{"formula": "gas-phase dissociation AsH(NEt2)2⁻ → AsH(NEt2)⁻ + NEt2", "xc": "ωB97M-V//ωB97X-D3(BJ)", "remark": "not checked against measurements; the ion is at best metastable", "0 K dissociation energy [eV]": 0.70}
{"formula": "gas-phase reaction Ru(CO)4(PH3)⁻ (weakly bound complex) → Ru(CO)4⁻ + PH3", "xc": "ωB97M-V//ωB97X-D3(BJ)", "remark": "not checked against measurements", "0 K dissociation energy [eV]": 0.13}
{"formula": "gas-phase dissociation CrO2(OH)(OtBu)⁺ → CrO2(OtBu) + OH⁺", "xc": "ωB97M-V//ωB97X-D3(BJ)", "remark": "not checked against measurements; the double hybrid and the other functionals disagree; the ion is at best metastable", "0 K dissociation energy [eV]": 6.47}
{"formula": "gas-phase dissociation CrO2(OEt)2⁺ → CrO2(OEt)⁺ + OEt", "xc": "ωB97M-V//ωB97X-D3(BJ)", "remark": "not checked against measurements; the double hybrid and the other functionals disagree; a structure keeps a stray imaginary mode; the ion is at best metastable", "0 K dissociation energy [eV]": 2.86}
{"formula": "gas-phase dissociation AsMe2(NEtMe)⁺ → AsMe(NEtMe) + CH3⁺", "xc": "ωB97M-V//ωB97X-D3(BJ)", "remark": "not checked against measurements", "0 K dissociation energy [eV]": 5.09}
{"formula": "decomposition of gaseous SiH2(PH3)⁻ (loosely associated fragments) into neutral SiH(PH3) and the H⁻ anion", "xc": "ωB97M-V//ωB97X-D3(BJ)", "remark": "not checked against measurements", "0 K dissociation energy [eV]": 2.67}
{"formula": "gas-phase dissociation MnCp(C2Me2)(CO)⁻ → Mn(C2Me2)(CO)⁻ + Cp", "case": "C2Me2: 2-butyne", "xc": "ωB97M-V//ωB97X-D3(BJ)", "remark": "not checked against measurements; a ground state's spin is unsure; spin-contaminated", "0 K dissociation energy [eV]": 2.98}
{"formula": "gas-phase dissociation Nb(O)H(OiPr)2⁻ → NbO(OiPr)2⁻ + H", "xc": "ωB97M-V//ωB97X-D3(BJ)", "remark": "not checked against measurements", "0 K dissociation energy [eV]": 2.82}
{"formula": "the gas-phase dissociation Mn(OH)(Me-amd)⁻ → Mn(OH) + Me-amd⁻", "case": "Me-amd: N,N'-dimethylacetamidinato", "xc": "ωB97M-V//ωB97X-D3(BJ)", "remark": "not checked against measurements; spin-contaminated", "0 K dissociation energy [eV]": 2.29}
{"formula": "gas-phase dissociation AsMe2(OtBu)⁺ → AsMe(OtBu) + CH3⁺", "xc": "ωB97M-V//ωB97X-D3(BJ)", "remark": "not checked against measurements", "0 K dissociation energy [eV]": 4.47}
{"formula": "gas-phase dissociation SnCl(NMe2)⁺ → SnCl + NMe2⁺ (rearranged)", "xc": "ωB97M-V//ωB97X-D3(BJ)", "remark": "not checked against measurements; a structure keeps a stray imaginary mode", "0 K dissociation energy [eV]": 0.63}
{"formula": "gas-phase dissociation PtHMe(cod)⁺ → PtHMe + cod⁺", "case": "cod: 1,5-cyclooctadiene", "xc": "ωB97M-V//ωB97X-D3(BJ)", "remark": "not checked against measurements", "0 K dissociation energy [eV]": 3.36}
{"formula": "gas-phase dissociation Te(NEtMe)2⁻ → Te(NEtMe) + NEtMe⁻", "xc": "ωB97M-V//ωB97X-D3(BJ)", "remark": "not checked against measurements", "0 K dissociation energy [eV]": 1.56}
{"formula": "gas-phase dissociation PtMe3(NH2)⁺ → PtMe2(NH2) + CH3⁺", "xc": "ωB97M-V//ωB97X-D3(BJ)", "remark": "not checked against measurements", "0 K dissociation energy [eV]": 4.08}
{"formula": "gas-phase dissociation SbMe2(tBu)⁺ → SbMe2⁺ + tBu", "xc": "ωB97M-V//ωB97X-D3(BJ)", "remark": "not checked against measurements", "0 K dissociation energy [eV]": 2.07}
{"formula": "gas-phase dissociation TeCl(OtBu)⁺ → Te(OtBu) + Cl⁺", "xc": "ωB97M-V//ωB97X-D3(BJ)", "remark": "not checked against measurements", "0 K dissociation energy [eV]": 7.63}